Simulation summary

With DFT (r2SCAN), we obtain for the (11-20) surface of Hg5Te4Se (space group R3m) a surface energy of 0.15 J/m².